{"compound": "a-Si₃N₄ surface (4.3 NH₂ nm⁻², 4.3 NH nm⁻²)", "system": "band of the antisymmetric N-H stretch of weakly hydrogen-bonded NH2 bonded to Si (mixed with the symmetric N-H stretch of hydrogen-bonded NH2 bonded to Si; one mode per cell) at the reacting site before the step N-H* + SiMe3(NMe2) → N-SiMe3* + HNMe2, cell covering 1.2 square nanometres", "method": "r2SCAN+rVV10", "remark": "one small patch, and a learned potential made the glass", "⟨d⟩ of the stretching bonds [Å]": 1.016, "longitudinal Cartesian force constant between the bonded atoms [eV/Å²]": 39.9, "participation of the named motion in the band [%]": 50, "H···N hydrogen-bond length [Å]": 2.34}
{"compound": "a free-standing (01-11) film of 6 cation layers cut from hexagonal (P-3m1) La2O3", "system": "indexed on a 3.9 × 3.9 × 6.1 Å cell, 2×1 cell, with 2 × (O added as a peroxide) on each face per 55 Å² cell", "method": "r2SCAN on r2SCAN+rVV10 geometries", "remark": "not checked against measurements", "γ_surf (mean of both faces, relative to the crystal and free O2 at 0 K) [J m-2]": 0.5, "film energy relative to the bulk hexagonal (P-3m1) phase and free O₂ molecules at 0 K [meV per cation]": 155.1, "energy to add oxygen from O₂ to the adsorbate-free film as peroxide, per added atom (negative if downhill) [eV]": -0.353, "absolute electrostatic potential energy difference between the vacuum regions on either side of the slab [eV]": 0.00}
{"compound": "ZnTe:I (F-43m, [I] = 1.1×10²¹ cm⁻³, 6.25% of the Te sublattice)", "system": "periodic dopant array, charge state q = 0, cell fixed to the undoped r2SCAN+rVV10 lattice, no SOC", "method": "HSE06 on r2SCAN geometries", "remark": "this method missed its lab check", "theoretical Eg(charged) − Eg(neutral) for the undoped host with as many extra electrons in jellium [eV]": -0.024}
{"compound": "ditungsten carbide", "space_group": "P3̄1m", "system": "V_W–O complex, oxygen with 3 W and 1 C in its coordination shell", "method": "DFT (r2SCAN)", "remark": "rough, from a coarse k-mesh", "defect relaxation volume [Å3]": 0.3}
{"compound": "a-In–Ga–Zn–O with cation ratio In:Ga:Zn = 3:2:1", "system": "O atom (neighbours Ga at 1.91 Å (which has 5 O), In at 2.06 Å (6 O), In at 2.18 Å (6 O), In at 2.32 Å (6 O); 2.36 Å from the defect) at an O vacancy (charge +2; the missing O was bonded to 3 In and 1 Zn; nearest metals In at 2.3 Å, In at 2.3 Å, Zn at 2.5 Å, In at 2.5 Å and Ga at 3.4 Å), 1 eV smearing, energy calibration from the experimental ZnO peak position", "method": "r2SCAN with a full core hole", "remark": "not checked against measurements; a learned potential made the glass; includes a lasting rearrangement of the glass", "O K-edge absorption intensity at the top of peak 1 of 4 (as a cross section) [Mb]": 1.25, "cross section at the 2nd of 4 maxima in the O K-edge NEXAFS [Mb]": 0.60, "photoabsorption cross-section σ at the 3rd of 4 O K-edge peaks [Mb]": 0.83, "σ_abs at the 4th of 4 O K-edge maxima [Mb]": 0.34}
{"compound": "bare GaAs(110)", "system": "gain peak (mostly the symmetric C-H stretch of CH3 bonded to N) in the infrared difference spectrum (after less before, reacting groups only, field normal to the surface, 20 cm-1 line width) of the step SiMe3(NMe2) → SiMe3* + NMe2*, 1.4 nm² cell", "method": "r2SCAN+rVV10", "remark": "the product may have lower forms", "harmonic vibrational wavenumber ν̃ [cm^-1]": 2923}
{"compound": "gas-phase ligand exchange Ru(acac)3 + BH3 → RuH(acac)2 + BH2OC(CH3)(CHC(CH3)(O))", "system": "acac: acetylacetonate", "method": "PBE0-D3(BJ)//ωB97X-D3(BJ)", "remark": "not checked against measurements", "H(TS) − H(separated reactants) at 298 K, doublet path, step 1 of 2 [kJ mol⁻¹]": -27.0}
{"compound": "dissociation of adsorbed SiH₄ into adsorbed SiH₃ and H on the Si-terminated C54-TiSi₂(111) surface precovered with 10.3 CH₃/nm²", "system": "1.36 nm² of surface per periodic cell", "method": "RPBE//rev-vdW-DF2", "remark": "the surface itself rearranges; the layer has a lower arrangement that the search missed; may include a further rebuilding of the surface; the reactant is unbound in this method, so this means little", "activation energy from the adsorbed reactant [eV]": 1.30}
{"compound": "amorphous In-Ga-Zn oxide (In:Ga:Zn = 4:1:1)", "system": "H atom (neighbours In at 1.85 Å (which has 5 O), In at 1.97 Å (5 O); nearest O at 2.46 and 2.50 Å) at an O vacancy with one H 3.7 Å away (charge -1; as H on metal; the missing O was bonded to 4 In; the metals nearest to the vacant site are Ga at 1.7 Å, In at 1.7 Å, In at 1.8 Å, In at 3.2 Å and Zn at 3.6 Å)", "method": "DFT (r2SCAN)", "remark": "such values missed their lab check, which had only other elements; a learned potential made the glass; it may ionize in a larger cell; metals trap two of the electrons, and in HSE06 such forms are almost never as stable as charge +1", "²H C_Q [MHz]": 0.061, "asymmetry parameter η of the electric field gradient tensor": 0.05}
{"compound": "TiN(001)/monoclinic ZrO₂(010)/TiN(001) capacitor with excess oxygen (5.5 atoms/nm²)", "system": "Zr atom (bonded to 8 O at 2.10 to 2.53 Å; bonded to the added O; 2.9 Å into the monoclinic ZrO2(010) from the electrode's outer plane) at interstitial O (2.5 Å into the monoclinic ZrO2(010) from the electrode's outer plane) in a stack", "method": "DFT (r2SCAN)", "remark": "one small model of the interface; includes a wider rearrangement of the stack; atoms move off their sites", "net atomic charge of Zr from Bader analysis of the ground state [e]": 2.67, "electron gain Δn at the core-hole site (bands within ~1 eV of EF)": 0.44}
{"compound": "a-In–Ga–Zn–O with cation ratio In:Ga:Zn = 1:3:6", "system": "Zn atom (neighbours O at 1.93, 2.11, 2.14 and 2.48 Å; H at 1.64 Å; nearest metal Ga at 2.82 Å; 1.64 Å from the defect) at an O vacancy holding two H (charge 0; as two H on metals; the missing O was bonded to 3 In and 1 Zn; nearest metals Zn at 2.3 Å, In at 2.3 Å, In at 2.4 Å, In at 2.5 Å and In at 3.0 Å)", "method": "LAK on r2SCAN geometries", "remark": "such values missed their lab check; a learned potential made the glass", "nuclear quadrupole coupling constant C_Q of ⁶⁷Zn [MHz]": 41.0, "asymmetry parameter η of the electric field gradient tensor": 0.73}
{"compound": "thermal ALD of W on W(110) from W(CO)6, then NH3, then H2", "system": "doses: 10 Pa for 2 s then 100 Pa for 10 s then 100 Pa for 10 s, with 5 s purges", "method": "a mean-field microkinetic model on rev-vdW-DF2 (worse than guessing on published processes)", "remark": "this model missed its lab check; the model has no sink for the precursor's carbon, so any that stays limits growth; saturation is unsure, as dense layers rebuild the surface; no growth of W; that may be false, as this functional puts deposition too far uphill", "net GPC (W, 100 °C) [atoms/nm²]": 0.00, "net GPC (W, 200 °C) [atoms/nm²]": 0.00, "net GPC (W, 300 °C) [atoms/nm²]": 0.00}
{"compound": "aqueous Si–N bond cleavage in Si(NH₂)₂(OH)-N(SiH₃)₂ (Si3N4 cluster model) by H2O with the assistance of NH₃", "system": "with 3 extra explicit water molecules and 1 M etchant, via an associative route", "method": "r2SCAN-D4/SMD//B3LYP-D4", "remark": "this method missed its lab check", "Gibbs energy change ΔG for forming the prereaction complex from the separated reactants at 25 °C [kJ mol⁻¹]": 11.7, "Gibbs free energy of the first transition state (Si-O bond formation and 2 H transfers) relative to the separated reactants at 25 °C [kJ mol⁻¹]": 43.6, "Gibbs energy of the addition intermediate at 25 °C measured from the isolated reactants [kJ mol⁻¹]": 2.6, "ΔG of TS2 vs. separated reactants (Si–N cleavage, 25 °C) [kJ mol⁻¹]": 54.3, "G_rel of the product complex (25 °C, reference: infinitely separated reactants) [kJ mol⁻¹]": -31.9}
{"compound": "bare rutile SnO2(110)", "system": "ordered monolayer of the thiol C11H22S (R-SH → RS* + H*, R = undec-10-enyl, H* on a surface anion)", "method": "optB88-vdW on rev-vdW-DF2 geometries", "remark": "not checked against measurements; sensitive to the slab's thickness; a small difference, which magnifies errors", "energy change per molecule added on taking the packing density from 2.33 to 3.11 per nm² (negative if energy is released) [eV]": -2.6, "energy change per molecule added on taking the packing density from 3.11 to 4.66 per nm² (negative if energy is released) [eV]": -1.3}
{"compound": "(1̄11)-oriented monoclinic HfO₂ with a hydroxylated surface holding 2.3 terminal OH, 2.3 bridged OH and 2.3 H₂O per square nanometre", "system": "F atom (bonded to 2 Hf of the surface; accepting an H bond from O) of reacted hexafluorobutadiene (split into F (on Hf) and C4F5 (on O)), adsorbed at a surface density of 0.76 × 10¹⁴ per cm²", "method": "HSE06 ΔSCF on r2SCAN+rVV10 geometries", "remark": "its lab check passed, but had no case like this; other products may be lower", "BE(F 1s) relative to E_vac of the surface prior to adsorption (single-line experimental calibration) [eV]": 689.61}
{"compound": "diamond cubic silicon", "space_group": "Fd3̄m", "system": "complex of substitutional Pt and substitutional Ge, net spin moment: 0 μB for charge +2, 1 μB for charge +1", "method": "HISS + one-dimensional multiphonon theory with HSE06 coupling", "remark": "the pair isn't bound at some charges; such values missed their lab check badly, and real capture can be far faster", "hole capture cross-section σp at 300 K via direct multiphonon emission, defect charge q = +1 before capture [cm²]": 4.5e-16}
{"compound": "SiO₂(101) (α-cristobalite, single SiOH: 4.9 nm⁻²)", "system": "O atom (bonded to C and In; accepting 2 H bonds from O) of intact adsorbed InMe2(OiPr), adsorbed at a surface density of 0.61 × 10¹⁴ per cm²", "method": "HSE06 ΔSCF on r2SCAN+rVV10 geometries", "remark": "its lab check passed, but had no case like this; at best metastable, as a reacted form is lower", "BE(O 1s) relative to E_vac of the surface prior to adsorption (single-line experimental calibration) [eV]": 536.53, "O 1s binding energy shift relative to the substrate peak [eV]": -1.42}
{"compound": "ditantalum silicide", "space_group": "I4/mcm", "system": "complex of a vacant Ta site and O at an interstitial site", "method": "DFT (PBEsol)", "remark": "not checked against measurements", "ΔEf relative to the most stable O site (Ta-rich limit set by E_f = 0 for a native defect) [eV]": 3.75, "ΔEf relative to the most stable O site (Si-rich limit set by E_f = 0 for a native defect) [eV]": 1.07, "formation energy relative to the most stable O site, at the midpoint of the chemical potential range [eV]": 2.04}
{"compound": "the reaction SiH3CH3* → SiH2CH3* + H* on Ru/Si-terminated CsCl-type RuSi(110) precovered with 3.1 PF3 per nm²", "system": "0.97 nm² cell", "method": "rev-vdW-DF2", "remark": "this method missed its lab check on clean surfaces' barriers; it may split as it lands", "activation energy from the adsorbed reactant [eV]": 0.28}
{"compound": "amorphous In-Zn oxide (In:Zn = 5:1)", "system": "In atom (bonded to 7 O; to 6 O without the defect; 3.19 Å from the defect) at an O vacancy with one H 3.7 Å away (charge -1; as H on metal; the missing O was bonded to 3 In; the metals nearest to the vacant site are In at 1.9 Å, In at 2.0 Å, In at 2.4 Å, In at 2.7 Å and Zn at 4.0 Å)", "method": "LAK on r2SCAN geometries", "remark": "such values missed their lab check, which had only other elements; a learned potential made the glass; the structure isn't a minimum in HSE06; it may ionize in a larger cell; metals trap two of the electrons, and in HSE06 such forms are almost never as stable as charge +1", "¹¹⁵In quadrupole coupling C_Q (eQV_zz/h) [MHz]": 212}
{"compound": "strontium fluoride", "space_group": "Fm3̄m", "system": "fluorite lattice, pulled along [111], free to deform laterally and in shear", "method": "DFT (r2SCAN)", "energy relative to the unstrained structure at 1% tensile strain [meV atom⁻¹]": 0.4, "energy relative to the unstrained structure at 2.5% tensile strain [meV atom⁻¹]": 2.5, "energy relative to the unstrained structure at 5% tensile strain [meV atom⁻¹]": 9.9, "energy relative to the unstrained structure at 7.5% tensile strain [meV atom⁻¹]": 21.0, "energy relative to the unstrained structure at 10% tensile strain [meV atom⁻¹]": 35.0, "energy relative to the unstrained structure at 12.5% tensile strain [meV atom⁻¹]": 50.8}
{"compound": "O-site vacancy in amorphous quaternary In–Ga–Zn–O, In:Ga:Zn = 10:1:1", "system": "sample-averaged", "method": "HSE06 (relaxed in HSE06) + transition-state theory with r2SCAN prefactors", "remark": "a learned potential made the glass; not checked against measurements", "log₁₀ D_eff (cm² s⁻¹) at 100 °C, accounting for trapping in charge state 0, with the Fermi level at the conduction-band minimum": -19.9, "log₁₀ D_eff (cm² s⁻¹) at 200 °C, accounting for trapping in charge state 0, with the Fermi level at the conduction-band minimum": -16.0, "log₁₀ D_eff (cm² s⁻¹) at 300 °C, accounting for trapping in charge state 0, with the Fermi level at the conduction-band minimum": -13.6, "log₁₀ D_eff (cm² s⁻¹) at 400 °C, accounting for trapping in charge state 0, with the Fermi level at the conduction-band minimum": -11.8}
{"compound": "Al₃Ru₂", "space_group": "I4/mmm", "system": "vacancy-mediated Bi diffusion, on the Al sublattice, in a pair with one Al vacancy", "method": "DFT (r2SCAN)", "remark": "this method missed its lab check; an upper bound", "extrinsic diffusion activation energy (fixed vacancy concentration) [eV]": 1.06}
{"compound": "In-Zn-O in the amorphous phase (In:Zn at. ratio 1:5)", "system": "O atom (bonded to 4 Zn at 1.97 to 2.00 Å), quenched sample no. 5, free of defects", "method": "DFT (r2SCAN)", "remark": "such values missed their lab check; a learned potential made the glass; the sign means little, as η is near 1", "¹⁷O quadrupole coupling constant (C_Q) [MHz]": 2.14, "asymmetry parameter η of the electric field gradient tensor": 0.95}